Calculated properties

crystal; symmetry; case; experimental value; theory; calculated E_g [eV]
cinnabar-type HgO; -; +1.5% equibiaxial strain in (101̄0), other strain components zero; unstrained HgO (Pnma): band gap = 2.15 eV (300 K); vdW-DF-C09; 0.55
quartz-type GeO₂; -; under uniaxial strain of -1% in the [0001] direction; unstrained GeO2 (hexagonal, quartz type, P3121): band gap = 6.6 eV; MS2; 3.97
C14H14B2N2O12Pt; P-1; at 3 GPa; -; HSE06+D3(BJ); 2.69
Ca₂ZrPdO₆; Fm3̄m, #225; -; -; CAM-B3LYP; 6.55